Computed values

Calculations on GaAs (F-43m) at a substitutional P doping level of 3.4×10²⁰ cm⁻³ (As-site dopant fraction x = 1.56%) (periodic array of neutral dopants, at the undoped r2SCAN lattice, no spin-orbit coupling) with DFT-r2SCAN (remark: not checked against measurements) yield a dopant scattering strength for electrons 0.43 eV from the band edge at scattering vector 0.96 Å⁻¹, as rms matrix element times cell volume of 12 eV Å³.
With transition-state theory on RPBE//r²SCAN+rVV10, we obtain for the etch step (*Ge)(*GeH)2GeCl + HF(g) → (*Ge)(*GeH)GeClF + *GeH2 (HF breaking the Ge-Ge chain bond) on slab of Ge(110) whose top-layer atoms are each capped with one H (1.36 nm² cell) (remark: r2SCAN+rVV10 missed its lab check on barriers) a log10(r/s⁻¹) for barrier crossing per vacant site from the gas at 1 Torr and 25 °C of -35.0, a log10(r/s⁻¹) for barrier crossing per vacant site from the gas at 1 Torr and 250 °C of -18.6, a log10(r/s⁻¹) for barrier crossing per vacant site from the gas at 1 Torr and 600 °C of -9.8 and a common logarithm of the rate coefficient in s⁻¹ for crossing the barrier from the adsorbed state at 25 °C of -27.4.
Calculations on gaseous BBr2(SH) (name: dibromo(sulfanyl)borane) with G0W0@ωB97X-D3(BJ)//ωB97X-D3(BJ) (remark: not checked against measurements) yield a binding energy of occupied level 9, counted from the highest, with levels of like energy grouped of 23.5 eV, a binding energy of occupied level 10, counted from the highest, with levels of like energy grouped of 24.3 eV and a binding energy of occupied level 11, counted from the highest, with levels of like energy grouped of 25.5 eV.
Calculations on the reaction O-Zr(NMe2)3* + O3 → O-Zr(NMe2)2(NMeCH2-OOOH)* (oxidant's insertion; following O-H* + Zr(NMe2)4 → O-Zr(NMe2)3* + HNMe2; the grafted Zr is bonded to one O and one OH of the surface) on hydroxylated (101) surface of α-cristobalite SiO2, 4.9 OH nm⁻², all single silanols (1.63 nm² cell) with rev-vdW-DF2//r²SCAN+rVV10 (remark: not checked against measurements; a higher saddle may lie on the way; a lower path may exist; a spin crossing wasn't calculated; one determinant describes ozone poorly; other bonds change too; the starting surface has a lower form) yield a ΔETS with reactants at infinite separation as reference of -0.71 eV and a reverse activation energy of 1.60 eV.
With DFT-r2SCAN, we obtain for an O atom (bonded to 2 In and 1 Zn; 2.96 Å from the defect) at interstitial H (charge -1; as H on metal; nearest metals In at 1.8 Å, Zn at 1.9 Å, In at 2.8 Å, Zn at 2.9 Å and In at 2.9 Å) in amorphous In-Zn mixed oxide with a molar In-to-Zn ratio of 5:1 (remark: not checked against measurements; a learned potential made the glass; usually not the lowest form at this charge; without the cell's charged background, about 0.2 eV higher per unit of positive charge; with the core hole its sign may differ) an initial-state O 1s core-level binding energy shift relative to the O average in the defect-free film of -0.54 eV and an O 1s binding energy shift in the initial-state approximation, relative to the same atom without the defect of -0.27 eV.
With RPBE ΔSCF on r²SCAN+rVV10 geometries, we obtain for a surface Si atom (bonded to 2 Si and 4 Ti, and to C of the adsorbate; 0.2 Å above the adsorbate-free surface's top heavy atom) beside intact adsorbed CH3 on clean (001) face of TiSi2 in the C54 structure (coverage 0.64 per nm²) (remark: its lab check passed, but had no case like this; the thin slab distorts; the surface is metastable, as it has a lower form) a binding energy of the Si 2p3/2 photoemission line (zero at the Fermi level, calibrated using one measured line) of 99.47 eV and a Si 2p3/2 core-level shift with respect to the substrate line of 0.40 eV.
With harmonic transition-state theory on optB88-vdW//rev-vdW-DF2, we obtain for the reaction H2* → 2 H* on Si-terminated IrSi(011) (axes b < a < c) precovered with 7.6 Si per nm² (1.57 nm² cell) (remark: the same calculation in rev-vdW-DF2 missed its lab check on clean surfaces' barriers) a log10 k_fwd (s⁻¹) at 200 °C of 6.4, a log10 k_fwd (s⁻¹) at 300 °C of 7.0, a log10 k_fwd (s⁻¹) at 400 °C of 7.3, a log10 of the site-normalized backward rate constant in s⁻¹ at unit coverages, 300 °C of 1.8 and a reactive sticking coefficient at 300 °C (log10) of -4.5.
Calculations on Mo2C (space group Pbcn) (ζ-Fe2N-type structure, axes a < c < b, in shear on (100) along [001], other stresses relaxed) with RPBE yield a shear stress based on instantaneous area at a shear strain γ of 1.4% of 2.33 GPa, a shear stress based on instantaneous area at a shear strain γ of 3.5% of 5.77 GPa, a shear stress based on instantaneous area at a shear strain γ of 7% of 11.1 GPa, a shear stress based on instantaneous area at a shear strain γ of 10.5% of 15.7 GPa, a shear stress based on instantaneous area at a shear strain γ of 14% of 19.1 GPa and a shear stress based on instantaneous area at a shear strain γ of 15.8% of 19.9 GPa.
Calculations on phosphorus-doped β-Ga2O3 (C2/m) at a doping level of 6.3×10²⁰ cm⁻³ (1.67% of the gallium sites) (periodic array of neutral dopants, site beside 4 O, at the undoped r2SCAN lattice, site symmetry m, no spin-orbit coupling) with TASK on r²SCAN geometries (remark: not checked against measurements) yield an EF − EC (rigid-band approximation, undoped host at the same electron concentration) of 1.135 eV and a Fermi-level DOS of the undoped crystal in the rigid-band approximation (RBA) at the same electron density n of 2.1e+21 per eV per cm³.
Calculations on the gas-phase insertion Al(CH3CH(CH3)O)(CH3)2 + GeH2 → Al(CH3CH(CH3)O)(GeH2CH3)(CH3) with PBE0-D3(BJ)//ωB97X-D3(BJ) yield an enthalpy change from reactants to products at 298 K of -180.3 kJ/mol.
With r²SCAN+rVV10//rev-vdW-DF2, we obtain for adsorbed cyclic CH(SiH3)CHCHCHCH on the Ti5Si3(0001) surface exposing both Si and Ti (remark: the same calculation in rev-vdW-DF2 missed its lab check; run without spin, with rev-vdW-DF2's change with spin added; the program warned about an electronic state; some starts fell apart, so it may be short-lived) an adsorption energy, with more negative values meaning stronger binding of -2.84 eV and a ΔEf (vs. SiH4(g), CH4(g), H2(g)) of 3.92 eV.
Calculations on Fe replacing Zn (FeZn) in cubic ZnTe (net spin 4 μB at charge 0 and 3 μB at charge -1) with DFT-r2SCAN yield a configuration coordinate displacement ΔQ for the 0/-1 transition of 1.83 amu^½ Å and a largest atom displacement on changing charge state, 0/-1 of 0.05 Å.
Calculations on a Ga vacancy near the interface between SiO2 and GaN(1-100) (3.4 Å into the GaN from interface 2, at a site bonded to 4 N) with DFT-HSE06 (remark: one site in one model; a metastable level; the defect moves or rebonds away from this site; a broken-symmetry spin state; this method missed its lab check) yield an Et − Ev (+2/+1), GaN of 1.10 eV, an EC − Et (+2/+1, GaN) of 2.11 eV, a thermodynamic charge-state transition energy (+2/+1) measured from the valence band top of amorphous SiO2 of 2.37 eV and a (+2/+1) charge transition level below the CBM of amorphous SiO2 of 5.10 eV.
With r²SCAN+rVV10, we obtain for polar orthorhombic Hf0.5Zr0.5O2 with Ce substituting for 12.5% of the cations ((001) film at +2% biaxial strain, one quasi-random Hf14Zr14Ce4O64 cell, lowest unconstrained path found for polarization reversal in 32 formula units) (remark: not checked against measurements; the path passes a structure below both polar states) a switching barrier Eb of 13.0 meV per formula unit.
With LAK on r²SCAN geometries, we obtain for a Ga atom (bonded to 4 O at 1.82 to 1.90 Å) in amorphous phase of In-Ga-Zn-O with 1:3:2 cation stoichiometry (defect-free, quenched sample 8) (remark: such values missed their lab check; a learned potential made the glass) a quadrupole interaction constant C_Q of the ⁷¹Ga nucleus of -17.6 MHz.
With DFT-PBEsol, we obtain for one Pt adatom at the triangular-microfaceted B step of the Ir(111) surface (remark: the same calculation in r2SCAN+rVV10 missed its lab check on metal adatoms) an E_ads at the step foot (vs. free atom, negative = bound) of -6.435 eV.
Calculations on an O atom (bonded to 1 In and 2 Ga; 2.16 Å from the defect) at interstitial H (charge -1; as a hydroxyl; nearest metals Ga at 2.6 Å, Ga at 2.6 Å, Ga at 2.8 Å, Ga at 3.4 Å and Zn at 3.4 Å) in amorphous phase of In-Ga-Zn-O with 2:3:1 cation stoichiometry with DFT-r2SCAN (remark: not checked against measurements; a learned potential made the glass; it may ionize in a larger cell; metals trap two of the electrons, and in HSE06 such forms are almost never as stable as charge +1; without the cell's charged background, about 0.2 eV higher per unit of positive charge; with the core hole its sign may differ) yield an initial-state O 1s core-level binding energy shift relative to the O average in the defect-free film of -0.10 eV and an O 1s binding energy shift in the initial-state approximation, relative to the same atom without the defect of -0.32 eV.
With DD-RSH-CAM, we obtain for interstitial Pd (Pd_i) in YAG (Y3Al5O12) (space group Ia-3d) (remark: a lower state may be missing; less sure for a partly filled d or f shell; the host's gap may be too wide; this method missed its lab check) a (2+/3+) level relative to the valence band maximum of 1.86 eV, a (2+/3+) level's depth below the conduction band minimum of 6.22 eV, a (1+/2+) level relative to the valence band maximum of 3.55 eV, a (1+/2+) level's depth below the conduction band minimum of 4.53 eV, a (0/1+) level relative to the valence band maximum of 4.88 eV and a (0/1+) level's depth below the conduction band minimum of 3.20 eV.
Calculations on O interstitial near the amorphous Al2O3/amorphous SiO2 interface (5.5 Å into the amorphous SiO2 from interface 1, bonded to 2 Si at charge +1, bonded to 2 Si at charge -2) with DFT-HSE06 (remark: one site in one model; the defect moves or rebonds away from this site; this method missed its lab check) yield a one third of the trace of the 17O hyperfine tensor A, atom with the most spin, charge state +1 of -51.9 MHz.
With RPBE on rescaled r²SCAN geometries, we obtain for an excess oxygen atom in a-Ir45Ta55 (mean over cells, most stable site half filled in equilibrium with ideal triplet O2 gas) (remark: not checked against measurements; the glass itself settled at a site, which makes this unsure; a most stable site has a host atom moved to another place, and a lower one may have been missed; a site's energy may be too low, if the glass itself settled; a learned potential made the glass) a log₁₀(p/bar) of the gas at 25 °C of -94.5, a log₁₀(p/bar) of the gas at 100 °C of -73.6 and a log₁₀(p/bar) of the gas at 400 °C of -36.6.
With harmonic transition-state theory on optB88-vdW//rev-vdW-DF2, we obtain for SiH2Cl2* → SiH2Cl* + Cl* on the Si-terminated Mo3Si(110) surface with 3.7 PF3/nm² preadsorbed (1.35 nm² cell) (remark: the same calculation in rev-vdW-DF2 missed its lab check on clean surfaces' barriers; the layer rearranges into a higher form than its reference, and a lower one may exist; an adsorbed state may be short-lived) a log10 k_fwd (s⁻¹) at 200 °C of 9.7, a log10 k_fwd (s⁻¹) at 300 °C of 10.3 and a log10 k_fwd (s⁻¹) at 400 °C of 10.7.
Calculations on an N atom (in a molecule with no bond to the surface; bonded to H, N and C; donating an H bond to N) of intact adsorbed benzotriazole on (0001) surface of β-Si3N4 with NH2 and NH coverages of 6.0 and 6.0 nm⁻² (coverage 0.67 per nm²) with r²SCAN on r²SCAN+rVV10 geometries yield a ground-state q_Bader(N) of -0.92 e, a Q_Bader of N (final state, incl. core-hole charge) of -0.95 e and a change in adsorbate Bader electron population from the ground state to the core-hole state (overestimates electron transfer) of 0.12.
With DFT-PBEsol, we obtain for a single Ag adatom on V(110) (remark: the same calculation in r2SCAN+rVV10 missed its lab check on metal adatoms) a ΔE_ads from the free atom (negative = exothermic) of -3.255 eV.
Calculations on an ordered monolayer of the phosphonic acid C6H7O3P (R-PO(OH)2 → RPO3H* + H*, R = phenyl, H* on a surface anion) on pristine (10-10) face of AlN (4.32 molecules per nm², 2 per cell) with BEEF-vdW on rev-vdW-DF2 geometries (remark: not checked against measurements; protons moved, so the layer isn't quite the equation's product; the molecules pull a cation off the surface, and may etch it) yield an energy of reaction per attached molecule starting from the unfunctionalised substrate and the gas (negative if downhill) of -5.53 eV.